DFT results

## VO2 (P-1)
r2SCAN+U results
C11: 191 GPa
C12: 70.1 GPa
C13: 105 GPa
C22: 216 GPa
C23: 119 GPa
C33: 261 GPa